DFT results

Within PBEsol, Sr3Mg2Ag2Bi4 in P-3m1 (-2.4% biaxial strain in the (0001) plane) is found to have a strain energy per atom of 12.54 meV/atom and a mean in-plane stress σ_∥ (positive = tensile) of -2.813 GPa. A15 Nb3Si in Pm-3n (-2.25% (001) biaxial strain, out-of-plane dimension fixed) was studied in PET-OMat-S (machine-learned potential), where its strain energy per atom equals 21.04 meV/atom and its mean in-plane stress σ_∥ (positive = tensile) equals -9.595 GPa.